DFT results

Formula, Symmetry, Case, Theory, Remark, Result
Si4O5N2 in the amorphous state, -, "one Ne atom, at the bottleneck of one cell, ring of 7 Si, 2 N and 5 O atoms, centered 2.11 Å from the nearest atom of the unperturbed glass, shortest contact Ne–N 2.31 Å", PBE0-D3(BJ) on r2SCAN+rVV10 geometries, "not checked against measurements; a learned potential made the glass; the barrier is only a lower bound for its path; the top is approximate, as no saddle converged", Ea for permeation (highest transition state on the easiest route through the glass vs. the free gas) 1.08 eV; energy barrier for diffusion along the easiest path through the glass (highest point minus lowest-energy site) 1.13 eV
cubic boron arsenide, F-43m, "N hopping between interstitial positions, path: the lowest for long-range travel, charge -1", DFT-r2SCAN, a rival form or path lies close; not checked against measurements, migration energy Em at ΔV/V0 = -1.5% (hydrostatic) 1.440 eV; migration energy Em at ΔV/V0 = +1.5% (hydrostatic) 1.415 eV; diffusion barrier with -2% equibiaxial strain applied in the (001) plane (most favourable orientation) 1.430 eV; diffusion barrier with +2% equibiaxial strain applied in the (001) plane (most favourable orientation) 1.399 eV; Em under [110] uniaxial stress at -1% strain (most favourable orientation) 1.430 eV; Em under [110] uniaxial stress at +1% strain (most favourable orientation) 1.416 eV
5-atom Ru cluster on the Ru(0001) surface, -, "lowest-energy structure found, unreacted with the surface", r2SCAN+rVV10, this method missed its lab check, "energy released per atom when isolated adatoms aggregate into the cluster (positive if exothermic) 0.49 eV; formation energy per atom with respect to bulk metal 0.92 eV; energy released per atom on forming the adsorbed cluster from free gas-phase atoms (positive if exothermic) 5.75 eV; fragmentation energy, N → 3 + 2 atoms, both fragments adsorbed 1.21 eV"
amorphous SiO2 surface bearing 4.1 OH groups per nm², -, "reaction [C2H3O2]* + MoO2Cl2 → Cl* + [C2H3O2]MoO2Cl at a full inhibitor layer of acetic acid (bound by AcOH + OH* → C2H3O2* + H2O; 3.4 per nm²), 1.45 nm² periodic slab model", rev-vdW-DF2//r2SCAN+rVV10, not checked against measurements; a higher saddle may lie on the way; an unconfirmed saddle; one patch of a glass that a learned potential made; the slab has a lower form, TS energy relative to separated reactants 0.87 eV; activation barrier relative to the adsorbed state 1.48 eV
"I-adatom-covered TiSi(210) (Si-terminated, axes b < c < a)", -, periodic surface cell of 0.97 square nanometres, optB88-vdW//rev-vdW-DF2, not checked against measurements, "average formation energy per adsorbed species at 8.2 per square nanometre, relative to I2 in the gas phase -1.19 eV"
gas-phase reaction NiF2 + H2 → NiHF + HF, -, -, transition-state theory on CCSD(T)//PBE0-D3(BJ), not checked against measurements; the program warned about an electronic state; oxidative addition wasn't searched, log10 of the reaction frequency per molecule (s⁻¹) in 100 Pa of co-reactant at 200 °C -3.0; log10 of the reaction frequency per molecule (s⁻¹) in 100 Pa of co-reactant at 300 °C -1.6; log10 of the reaction frequency per molecule (s⁻¹) in 100 Pa of co-reactant at 400 °C -0.6
α-aluminum oxide, -, "Ir interstitial (Ir_i), net magnetization 0 μB (q = +1), 1 μB (q = 0)", DFT-r2SCAN, one charge is never the lowest (negative U); such values missed their lab check, "Franck–Condon energy EFC in final charge state +1, from the ground-state geometry of initial charge state 0 2.01 eV; SHR in charge state +1, from the geometry of charge state 0 61; effective phonon energy at charge +1, +1/0 configuration coordinate 28 meV; Franck–Condon energy EFC in final charge state 0, from the ground-state geometry of initial charge state +1 2.04 eV; SHR in charge state 0, from the geometry of charge state +1 70; effective phonon energy at charge 0, +1/0 configuration coordinate 25 meV"
hydrolysis of the In–N bond in the InN cluster model InCl2(H2O)-NH2 by H2O in aqueous solution, -, "pure-water hydrolysis, 3 explicit water molecules added", r2SCAN-D4/SMD//B3LYP-D4, "this method missed its lab check; the metal has fewer neighbors than in many solids, so may react far more easily than its film; the metal may hold too few waters; ωB97M-V's barriers on metals are below measured ones", ΔG‡ at 25 °C (maximum rise in G from the reactants or any prior minimum) 54.3 kJ/mol; decadic logarithm of the Eyring–Polanyi rate per bond in s⁻¹ at 25 °C in neat water 3.3